DFT results

Formula, Symmetry, System, Method, Result
ordered Hf0.25Zr0.5Ti0.25O2, #82, -1% strain applied along the [110] axis, DFT-PBEsol, unit cell dimension c 10.36 Å; ρ_calc 6.840 g/cm^3; average nearest-neighbour interatomic distance 1.974 Å; min. Hf–1NN distance 2.036 Å; maximum distance from Hf to its first-shell neighbors 2.052 Å; average lateral strain 0.519 %
tungsten diarsenide (WAs2), #12, +1.5% strain applied along the [100] axis, DFT-PBE, computed band-gap energy 0.00 eV
ordered CsTlBr0.5Cl2.5, #107, -2.4% strain applied along the [100] axis, PET-OMAD-S (machine-learned potential), strain energy Es 0.816 meV atom⁻¹; uniaxial stress σ (positive in tension) -0.310 GPa
Ta2HfMgO8, #3, -, DFT-PBEsol, volume 11.5 Å³ per atom